Calculated properties

According to GGA-PBEsol, RhCd2 (P4/mmm) (under -0.8% of biaxial strain in the (001) plane) has an electronic DOS in a window of about ±0.4 eV centered on the Fermi energy of 0.381 states/eV per atom.